When a neutral H interstitial defect in Ni8Si (I4/mmm, No. 139) (27-atom simulation cell) is calculated with r2SCAN+rVV10, the average DOS within approximately ±0.4 eV of the Fermi level is 0.919 states/eV per atom, the spin polarization around the Fermi energy is -54.85 %, the total magnetization of the cell is 10.97 Bohr magnetons and the maximum local spin moment is 0.565 Bohr magnetons.
When NbTi5Si6 (Immm, No. 71) is calculated with r2SCAN+SOC, the average DOS within approximately ±0.4 eV of the Fermi level is 0.546 states/eV per atom.
We ran HSE06 on La2Ni3AlGe4 (C222) and found that its average DOS within approximately ±0.4 eV of the Fermi level is 0.315 states/eV per atom.
When a Hg-for-Ga substitution in RuIr6Ga (P4/mmm, No. 123) (substituted fraction x = 1/4) is calculated with PBEsol, the average DOS within approximately ±0.4 eV of the Fermi level is 0.750 states/eV per atom.
We ran r2SCAN on F substituting for O (site 3 of 3) in Ca3Cu2O5 (Immm) (20% F) and found that its average DOS within approximately ±0.4 eV of the Fermi level is 0.167 states/eV per atom.
We ran PBEsol on a Se-for-S substitution in PtRh2S4 (I41/amd, No. 141) (substituted fraction x = 1/16) and found that its average DOS within approximately ±0.4 eV of the Fermi level is 0.509 states/eV per atom.
When NbCr6Sn5Ge (P-6m2, No. 187) is calculated with TM, the average DOS within approximately ±0.4 eV of the Fermi level is 1.072 states/eV per atom.
We ran r2SCAN+rVV10 on a neutral O vacancy (next to 1 Al and 1 Zr) in Sr3ZrAl2O9 (P-3m1) (45-atom cell) and found that its average DOS within approximately ±0.4 eV of the Fermi level is 0.431 states/eV per atom.
When Zr2HF (P-4m2, No. 115) is calculated with PBEsol, the average DOS within approximately ±0.4 eV of the Fermi level is 0.471 states/eV per atom.
When CoIrCu4In6 (C2/m, No. 12) is calculated with vdW-DF, the average DOS within approximately ±0.4 eV of the Fermi level is 0.373 states/eV per atom.
When a Sn-for-Ga substitution (site 1 of 3) in Sc4Ga3Ge (Pmm2, No. 25) (substituted fraction x = 1/12) is calculated with r2SCAN+SOC, the average DOS within approximately ±0.4 eV of the Fermi level is 0.654 states/eV per atom.
We ran r2SCAN+SOC on AuSnSb (P213, No. 198) and found that its average DOS within approximately ±0.4 eV of the Fermi level is 0.326 states/eV per atom.
We ran PBEsol on In substituting for Pd (site 2 of 4) in YV2Pd9 (P4/mmm) (1 in 18) and found that its average DOS within approximately ±0.4 eV of the Fermi level is 0.758 states/eV per atom, its spin polarization around the Fermi energy is 75.21 %, its total magnetization of the cell is 6.107 Bohr magnetons and its maximum local spin moment is 1.462 Bohr magnetons.
We ran HSE06 on a neutral N interstitial in Ru2PtAl3 (Cmmm) (24-atom cell) and found that its average DOS within approximately ±0.4 eV of the Fermi level is 0.113 states/eV per atom.
We ran optB88-vdW on a Pd-for-Cu substitution in T′-lanthanum cuprate (substituted fraction x = 1/5) and found that its average DOS within approximately ±0.4 eV of the Fermi level is 0.399 states/eV per atom.
We ran HSE06 on a vanadium-for-Mn substitution in TaMn4Rh (F-43m, No. 216) (substituted fraction x = 1/16) (remark: doubtful: the average over energy may be far from the value at the Fermi level itself, and can even change the other way) and found that its average DOS within approximately ±0.4 eV of the Fermi level is 0.584 states/eV per atom.
We ran r2SCAN on a neutral vacancy on the Al sublattice in Sr3Al2SnO9 (P-3m1, No. 164) (45-atom simulation cell) and found that its average DOS within approximately ±0.4 eV of the Fermi level is 0.681 states/eV per atom.
When an Al-for-Zn substitution (next to 3 Au and 9 Zn) in AuZn5 (P-62m, No. 189) (20% Al-doped) is calculated with PBEsol+D3(BJ), the average DOS within approximately ±0.4 eV of the Fermi level is 0.185 states/eV per atom.
When Zr2IrPtCu2Al2 (P-4m2, No. 115) is calculated with HSE06, the average DOS within approximately ±0.4 eV of the Fermi level is 0.411 states/eV per atom.
We ran r2SCAN on an Y-for-Sc substitution (next to 3 As, 2 S and 1 Sb) in Sc6SbAs3S2 (P-1, No. 2) (substituted fraction x = 1/18) and found that its average DOS within approximately ±0.4 eV of the Fermi level is 0.324 states/eV per atom.
When a neutral Ir vacancy (next to 2 In and 10 Ir) in Ir7In (Fm-3m) (32-atom cell) is calculated with HSE06, the average DOS within approximately ±0.4 eV of the Fermi level is 0.529 states/eV per atom.
When HfNi4Si2 (P42/mnm, No. 136) is calculated with HSE06, the average DOS within approximately ±0.4 eV of the Fermi level is 0.505 states/eV per atom.
When a neutral Ru antisite on the Ni site in BaNiRuGe2 (I-4m2, No. 119) (25-atom simulation cell) is calculated with PBEsol, the average DOS within approximately ±0.4 eV of the Fermi level is 0.408 states/eV per atom.
We ran HSE06 on MoRh3Al2 (P4/mmm, No. 123) and found that its average DOS within approximately ±0.4 eV of the Fermi level is 0.242 states/eV per atom.
When a Sn-for-Nb substitution (3-fold site) in Nb2CuCS2 (P3m1, No. 156) (substituted fraction x = 1/8) is calculated with BEEF-vdW, the average DOS within approximately ±0.4 eV of the Fermi level is 0.268 states/eV per atom.
We ran r2SCAN on W substituting for Mo in MoAl5 (P6322) (1 in 6) and found that its average DOS within approximately ±0.4 eV of the Fermi level is 0.182 states/eV per atom.
We ran HSE06 on a Si-for-As substitution (site 1 of 2) in ordered Ca4As2.5P0.5 (I-4, No. 82) (substituted fraction x = 1/10) and found that its average DOS within approximately ±0.4 eV of the Fermi level is 0.317 states/eV per atom.
When La4Ni3PdZn2 (Cm, No. 8) is calculated with HSE06, the average DOS within approximately ±0.4 eV of the Fermi level is 0.557 states/eV per atom and the mixing enthalpy with respect to Immm La2Ni2Zn and Immm La2Pd2Zn is 3.074 meV atom⁻¹.
We ran N12 on Au4AgIn (C2/m, No. 12) and found that its average DOS within approximately ±0.4 eV of the Fermi level is 0.288 states/eV per atom.
When Nb2VPt (P42/mmc) is calculated with PBEsol, the average DOS within approximately ±0.4 eV of the Fermi level is 1.176 states/eV per atom, the spin polarization around the Fermi energy is 2.95 % and the maximum local spin moment is 0.163 Bohr magnetons.
We ran r2SCAN+rVV10 on Br substituting for O in Fe2O3 (R-3c) (1 in 24) and found that its average DOS within approximately ±0.4 eV of the Fermi level is 0.291 states/eV per atom, its spin polarization around the Fermi energy is -90.36 % and its maximum local spin moment is 4.052 Bohr magnetons.
We ran r2SCAN on a Cl-for-O substitution (next to 4 Ba and 2 La) in Ba3LaO4 (P-1, No. 2) (substituted fraction x = 1/16) and found that its average DOS within approximately ±0.4 eV of the Fermi level is 0.274 states/eV per atom.